Computed values

SCAN predicts that La8SnPb5 [I-4] (remark: doubtful: it includes the strain energy of another functional's geometry) has an enthalpy of mixing ΔH_mix from the I-43d end members La4Pb3 and La4Sn3 of 0.094 meV per atom.